{"compound": "monoclinic ZnSiO3", "space_group": "No. 8", "system": "ε_biax = -1% in the (001) plane", "method": "DFT (PBEsol)", "largest Zn–ligand distance in the first coordination shell [Å]": 2.168, "out-of-plane strain normal to (001) [%]": 0.685}
{"compound": "fcc Ru", "method": "r2SCAN meta-GGA", "DOS near EF (about ±0.2 eV) [states/eV per atom]": 1.037, "⟨vF⟩ [10⁵ m/s]": 7.123, "polycrystalline shear modulus in the Voigt-Reuss-Hill approximation [GPa]": 205.0, "Young's modulus (Voigt–Reuss–Hill average) [GPa]": 510.2, "elastic tensor component C11 [GPa]": 513.1, "elastic tensor component C12 [GPa]": 242.3, "experimental value": "Ru (P63/mmc): shear modulus 172 GPa, Young's modulus 414 GPa (static)"}